First-principles data

| Formula | Symmetry | Theory | Result |
|---|---|---|---|
| Pd4Ge3Si | Pm, #6 | DFT-r2SCAN | unscreened intraband plasma energy 5.11 eV; lowest unscreened intraband plasma energy over electric-field directions 4.64 eV; ħω of the lowest plasmon 17.92 eV; solar absorptivity of the opaque material 42 %; daylight transmittance of a 10 nm film 21 %; width of the hyperbolic frequency range 0.00 eV |
| In9Cu2Ca3 | Immm, #71 | DFT-r2SCAN | unscreened intraband plasma energy 4.34 eV; lowest unscreened intraband plasma energy over electric-field directions 3.74 eV; ħω of the lowest plasmon 11.66 eV; −Re(ε)/Im(ε) at a wavelength of 633 nm 0.14; solar absorptivity of the opaque material 34 %; daylight transmittance of a 10 nm film 17 % |